Computed values

Compound & Case & Functional & Remark & Impurity segregation energy at the most favourable site with respect to a substitutional lattice site in bulk CuAl2 (negative = exothermic) [eV] \\
\hline
substitutional Al on Cu sites at the (101)[010] symmetric tilt grain boundary of θ-phase CuAl2 & antisite areal density 1/0.92 nm⁻² & r2SCAN & not checked against measurements; a lower structure of the clean boundary exists & -0.02 \\